Simulation summary

FeHfN$_{2}$ (R$\bar{3}$m, rhombohedral) by r²SCAN => magnetization M 0.0 Bohr magnetons per atom
NbSiSe2Br6 (P1) by r²SCAN+D4 => magnetization M 0.0 Bohr magnetons per atom